Simulation summary

Calculations on an O atom (bonded to 1 In, 1 Ga and 1 Zn at 1.82 to 2.17 Å) in amorphous In-Ga-Zn-O (In:Ga:Zn = 3:1:1) (melt-quench model no. 6, without defects) with HSE06 on r2SCAN geometries (remark: such values missed their lab check; a learned potential made the glass) yield a C_Q(¹⁷O) of 4.93 MHz. Calculations on an O atom (bonded to 1 In and 2 Ga; 2.78 Å from the defect) at an O vacancy holding one H (charge +1; as H on metal; the missing O was bonded to 1 In and 2 Ga; nearest metals Ga at 1.8 Å, In at 2.3 Å, Ga at 3.0 Å, Ga at 3.6 Å and Ga at 3.7 Å) in amorphous In-Ga-O with In:Ga = 1:5 with HSE06 on r2SCAN geometries (remark: such values missed their lab check; a learned potential made the glass; includes a lasting rearrangement of the glass) yield a C_Q(¹⁷O) of 5.72 MHz. Calculations on an O atom (bonded to 3 In at 2.02 to 2.16 Å) in amorphous In-Zn-O with In:Zn = 5:1 (melt-quench model no. 7, without defects) with HSE06 on r2SCAN geometries (remark: such values missed their lab check; a learned potential made the glass) yield a C_Q(¹⁷O) of 5.42 MHz. With r²SCAN, we obtain for an O atom (bonded to 2 Ga and 1 Zn; 3.57 Å from the defect) at an O vacancy (charge +2; the missing O was bonded to 1 In, 2 Ga and 1 Zn; nearest metals Ga at 1.9 Å, Zn at 2.2 Å, In at 2.3 Å, Ga at 2.4 Å and Ga at 3.5 Å) in amorphous In-Ga-Zn-O (In:Ga:Zn = 1:4:1) (remark: such values missed their lab check; a learned potential made the glass; includes a lasting rearrangement of the glass) a C_Q(¹⁷O) of 3.89 MHz and a quadrupolar asymmetry parameter η_Q of 0.83. With LAK on r2SCAN geometries, we obtain for an O atom (bonded to 2 In and 1 Ga; 3.60 Å from the defect) at an O vacancy holding one H (charge -1; as H on metal; the missing O was bonded to 1 In, 1 Ga and 1 Zn; nearest metals Ga at 1.5 Å, In at 1.8 Å, Zn at 2.1 Å, In at 3.6 Å and In at 3.6 Å) in amorphous In-Ga-Zn-O (In:Ga:Zn = 2:1:1) (remark: such values missed their lab check; a learned potential made the glass; it may ionize in a larger cell; metals trap two of the electrons, and in HSE06 such forms are almost never as stable as charge +1) a C_Q(¹⁷O) of 4.70 MHz. With HSE06 on r2SCAN geometries, we obtain for an O atom (bonded to 3 Ga at 1.88 to 1.90 Å) in amorphous Ga-Zn oxide (Ga:Zn = 2:1) (defect-free, quenched sample 4) (remark: such values missed their lab check; a learned potential made the glass) a C_Q(¹⁷O) of 6.20 MHz. With HSE06 on r2SCAN geometries, we obtain for an O atom (bonded to 2 Ga and 1 Zn; 2.80 Å from the defect) at an O vacancy holding two H (charge +2; as one H on metal and a hydroxyl; the missing O was bonded to 2 In, 1 Ga and 1 Zn; nearest metals Zn at 2.0 Å, In at 2.2 Å, In at 2.3 Å, Ga at 2.5 Å and In at 3.4 Å) in amorphous In-Ga-Zn oxide (In:Ga:Zn = 1:2:1) (remark: such values missed their lab check; a learned potential made the glass) a C_Q(¹⁷O) of 6.61 MHz. With LAK on r2SCAN geometries, we obtain for an O atom (bonded to 1 In, 1 Ga and 2 Zn; 2.84 Å from the defect) at an O vacancy (charge 0; the missing O was bonded to 1 In, 1 Ga and 2 Zn; nearest metals Zn at 1.6 Å, Zn at 1.7 Å, In at 2.2 Å, Ga at 2.4 Å and Zn at 2.8 Å) in amorphous In-Ga-Zn-O (In:Ga:Zn = 1:3:6) (remark: such values missed their lab check; a learned potential made the glass; the sign means little, as η is near 1) a C_Q(¹⁷O) of -4.68 MHz. With HSE06 on r2SCAN geometries, we obtain for an O atom (bonded to 4 Ga; to 3 Ga without the defect; 3.26 Å from the defect) at interstitial H (charge -1; as a hydroxyl; nearest metals Ga at 2.5 Å, Ga at 2.5 Å, Ga at 2.8 Å, Ga at 2.9 Å and Ga at 3.1 Å) in amorphous-phase Ga₂O₃ (remark: such values missed their lab check; a learned potential made the glass; metals trap two of the electrons) a C_Q(¹⁷O) of 4.08 MHz. With r²SCAN, we obtain for an O atom (bonded to 2 Ga and 1 Zn; 2.98 Å from the defect) at an O vacancy holding two H (charge +2; as one H on metal and a hydroxyl; the missing O was bonded to 1 Ga and 2 Zn; nearest metals Ga at 1.7 Å, Zn at 2.1 Å, Zn at 2.1 Å, Zn at 2.9 Å and Zn at 3.8 Å) in amorphous Ga-Zn-O with Ga:Zn = 1:1 (remark: such values missed their lab check; a learned potential made the glass) a C_Q(¹⁷O) of 4.76 MHz and a quadrupolar asymmetry parameter η_Q of 0.64. With HSE06 on r2SCAN geometries, we obtain for an O atom (bonded to 4 Zn; 3.41 Å from the defect) at interstitial H (charge +1; as a hydroxyl; nearest metals Zn at 2.3 Å, Zn at 2.3 Å, Zn at 2.6 Å, Zn at 2.9 Å and In at 3.0 Å) in amorphous In-Zn-O with In:Zn = 1:1 (remark: such values missed their lab check; a learned potential made the glass) a C_Q(¹⁷O) of 1.98 MHz. Calculations on an O atom (bonded to 1 In and 3 Zn; 2.68 Å from the defect) at an O vacancy with one H 2.2 Å away (charge -1; as H on metal; the missing O was bonded to 1 Ga and 2 Zn; the metals nearest to the vacant site are In at 1.6 Å, In at 1.8 Å, Ga at 2.5 Å, Zn at 2.6 Å and Zn at 3.2 Å) in amorphous In-Ga-Zn-O (In:Ga:Zn = 2:1:3) with HSE06 on r2SCAN geometries (remark: such values missed their lab check; a learned potential made the glass; the structure isn't a minimum in HSE06; metals trap two of the electrons, and in HSE06 such forms are almost never as stable as charge +1; includes a lasting rearrangement of the glass; the sign means little, as η is near 1) yield a C_Q(¹⁷O) of 2.06 MHz.